DFT results

[LDA] tetragonal Mg3YCu4 (P4/mmm) (remark: doubtful: it includes the strain energy of another functional's geometry): formation energy = 0.0 eV per atom
[OFR2] tetragonal Zn2AuCu (P4/mmm), constrained to the Pt2AuCu lattice: density of states within about 0.2 eV of the Fermi level = 0.279 states/eV per atom, mean Fermi velocity = 9.606 10⁵ m/s